Simulation summary

crystal; symmetry; system; theory; remark; result
potassium tin antimonide KSnSb; P63mc, hexagonal; -; DFT-PBEsol; doubtful: the gap is so narrow that the bands may be inverted; hole mass (harmonic mean over directions) 0.238 m_e
Bi2Ba5OSe; P4/mmm, tetragonal; -; SG4; -; "hole mass (harmonic mean over directions) 0.155 m_e; shear modulus (Hill average) 20.08 GPa; Young's modulus (Hill average) 50.62 GPa; elastic constant C11 68.09 GPa; elastic constant C12 19.91 GPa"
lead zinc telluride PbZn4Te5; I-4m2, tetragonal; -; MS0; -; hole mass (harmonic mean over directions) 0.266 m_e
C4H12Cl2CoN20; P4nc, tetragonal; pressure: 16 GPa; r²SCAN+rVV10; doubtful; hole mass (harmonic mean over directions) 0.984 m_e
GeBi4Se7; P-3m1, trigonal; -; r²SCAN+rVV10; -; hole mass (harmonic mean over directions) 0.267 m_e
LiLa2O3H; Immm; +4.5% shear strain between [100] and [010]; DFT-PBEsol; -; "hole mass (harmonic mean over directions) 0.902 m_e; energy relative to the unstrained cell 4.987 meV/atom; shear stress 2.948 GPa"
MgSnSeTe; P63mc, hexagonal; -; GLLB-SC; -; hole mass (harmonic mean over directions) 0.512 m_e
Y4S3O4; Amm2, orthorhombic; pressure: 4.5 GPa; SCAN; -; hole mass (harmonic mean over directions) 0.912 m_e
CF4 phase II; -; pressure: 0.5 GPa; rVV10; doubtful: two programs disagree under rVV10; hole mass (harmonic mean over directions) 7.150 m_e
Al6Te2Se3S; P3m1, trigonal; ε_biax = -2% in the (0001) plane; r²SCAN+D3(BJ); -; "hole mass (harmonic mean over directions) 0.317 m_e; energy relative to the unstrained cell 7.964 meV/atom; mean in-plane stress, positive in tension -2.484 GPa"
calcium bismuth oxide CaBi2O6; P-31m, trigonal; -; WC; doubtful; hole mass (harmonic mean over directions) 3.405 m_e
CsGaSe2; C2/c; -; DFT-PBEsol; -; "hole mass (harmonic mean over directions) 1.237 m_e; shear modulus (Hill average) 6.98 GPa; Young's modulus (Hill average) 17.89 GPa; Poisson's ratio (Hill average) 0.282; longitudinal speed of sound in a polycrystal 2.262 km/s"
Ti2Pb3O5F4; I4/mmm, tetragonal; pressure: 16 GPa; DFT-r2SCAN; -; hole mass (harmonic mean over directions) 0.796 m_e
potassium aluminum gallium selenide K2AlGaSe4; P1, triclinic; -; DFT-r2SCAN; -; "hole mass (harmonic mean over directions) 1.232 m_e; energy relative to the C2 order with 100% unlike pairs -0.710 meV/atom"
SnCl2O3S2; P3121, trigonal; -; r²SCAN+D3(BJ); -; hole mass (harmonic mean over directions) 1.149 m_e
GeSi5; P2/c, monoclinic; -; BEEF-vdW; -; hole mass (harmonic mean over directions) 0.205 m_e
C7H4F2Se; P21/m; at 1 GPa; mBJ; -; hole mass (harmonic mean over directions) 0.812 m_e
Al2PSb; I-42d; -1.6% uniaxial strain along [100]; GLLB-SC; -; hole mass (harmonic mean over directions) 0.346 m_e
tungsten oxide WO3; P-421m, tetragonal; -; DFT-HSE06; doubtful; hole mass (harmonic mean over directions) 1.575 m_e
C4H6N4O3S2; P-1, triclinic; pressure: 1 GPa; r²SCAN+D3(BJ)-ATM; doubtful; hole mass (harmonic mean over directions) 5.408 m_e
Sr4As2ClBr; P-1, triclinic; P-1-type ordering; DFT-PBEsol; doubtful: it relaxed to a cell whose proportions differ from the given one's by over 8%; "hole mass (harmonic mean over directions) 0.547 m_e; energy relative to the P2/m order -0.347 meV/atom"
AgAuGa2Se4; I-4; -; DFT-r2SCAN; doubtful: the gap is so narrow that the bands may be inverted; hole mass (harmonic mean over directions) 0.084 m_e
zinc indium gallium selenide Zn3InGaSe6; R3, rhombohedral; -; vdW-DF2; -; hole mass (harmonic mean over directions) 0.315 m_e
SnFeLaPbO6; Pc, monoclinic; -; r²SCAN+rVV10; "not the ground state; doubtful"; hole mass (harmonic mean over directions) 1.430 m_e